{"formula": "cubic Ba2BiO6Ta", "sg": "Fm-3m", "xc": "r2SCAN", "mean electron effective mass [m_e]": 0.77}
{"formula": "lead zirconate titanate 50/50", "sg": "Pmm2", "xc": "PBE", "remark": "doubtful", "mean electron effective mass [m_e]": 1.17}